Calculated properties

formula  symmetry  system  method  remark  effective mass of electrons [mₑ]
ordered In$_{0.75}$Ga$_{0.25}$P  P$\bar{4}$3m, No. 215  -  rSCAN  -  0.09
ordered H$_{2}$Mg$_{0.5}$Cd$_{0.5}$O$_{2}$  C2/m, No. 12  two-dimensional crystal, 1L nanosheet  PBE+D3(BJ)  -  0.53
BiSbSnTe$_{4}$  R3m, No. 160  -  r²SCAN  -  0.15
ordered Sc$_{0.6}$Al$_{0.3}$Ga$_{0.1}$N  Amm2, No. 38  -  r²SCAN  -  0.27
SnGeS2Se2  Pm  -  PBEsol  doubtful: the gap is so narrow that the bands may be inverted  0.38
ordered Sc$_{0.5}$Al$_{0.25}$Ga$_{0.25}$N  Cm, No. 8  -  r²SCAN  -  0.44
Bi$_{2}$CdO$_{6}$  Pmn2$_{1}$, No. 31  -  r²SCAN  -  0.38
Ag$_{4}$Li$_{4}$OS$_{3}$  Imm2, No. 44  -  PBE  -  0.39
SbScSe$_{2}$Te  R3m, No. 160  -  LDA  -  0.52
Gd$_{4}$Lu$_{3}$O$_{12}$Sc  P$\bar{1}$, No. 2  -  PBE  doubtful  6.60
SSeZr  P3m1, No. 156  two-dimensional crystal, 1L nanosheet  r²SCAN  -  0.47
ordered PbS$_{0.8}$Se$_{0.2}$  C2/m, No. 12  -  PBE  doubtful  0.15